First-principles data

| crystal | space group | functional | result |
|---|---|---|---|
| MnTeI | Pmmn | r2SCAN+rVV10 | states at the Fermi level per eV per atom of its element (Mn 3d) 0.28; states at the Fermi level per eV per atom of its element (Te 5s) 0.008; states at the Fermi level per eV per atom of its element (Te 5p) 0.82; states at the Fermi level per eV per atom of its element (I 5p) 0.35 |
| CaGa2Al6 | P4/mmm | r²SCAN | states at the Fermi level per eV per atom of its element (Ca 3d) 0.36; states at the Fermi level per eV per atom of its element (Ga 4s) 0.043; states at the Fermi level per eV per atom of its element (Ga 4p) 0.31; states at the Fermi level per eV per atom of its element (Al 3p) 0.22 |
| Mg2VAu8 | C2/m | r²SCAN | states at the Fermi level per eV per atom of its element (V 3d) 1.23; states at the Fermi level per eV per atom of its element (Au 5d) 0.071 |
| Y4Al3Si | Imm2 | r²SCAN | states at the Fermi level per eV per atom of its element (Y 4d) 0.72; states at the Fermi level per eV per atom of its element (Al 3p) 0.24; states at the Fermi level per eV per atom of its element (Si 3p) 0.11 |
| V2Ni5Rh2 | P-1 | r²SCAN | states at the Fermi level per eV per atom of its element (V 3d) 1.08; states at the Fermi level per eV per atom of its element (Ni 3d) 0.81; states at the Fermi level per eV per atom of its element (Rh 4d) 0.62 |
| CaYMgAl | F-43m | r²SCAN | states at the Fermi level per eV per atom of its element (Ca 3d) 0.48; states at the Fermi level per eV per atom of its element (Y 4d) 0.77; states at the Fermi level per eV per atom of its element (Al 3p) 0.10 |
| Y2Co3NiP4 | P-4m2 | r²SCAN | states at the Fermi level per eV per atom of its element (Y 4d) 0.33; states at the Fermi level per eV per atom of its element (Co 3d) 0.42; states at the Fermi level per eV per atom of its element (Ni 3d) 0.28; states at the Fermi level per eV per atom of its element (P 3p) 0.18 |
| MnRh3Pt | P21/m | r²SCAN | states at the Fermi level per eV per atom of its element (Mn 3d) 0.45; states at the Fermi level per eV per atom of its element (Rh 4d) 1.33; states at the Fermi level per eV per atom of its element (Pt 5d) 0.70 |